Computed values

| crystal | case | functional | remark | segregation energy at the most stable site, relative to a substitutional site in bulk Cu (negative = favorable segregation) [eV] |
|---|---|---|---|---|
| Si at the Σ11 (113)[1-10] symmetric tilt grain boundary in fcc Cu | one solute atom per 0.85 nm² | r2SCAN | this method missed its lab check | -0.08 |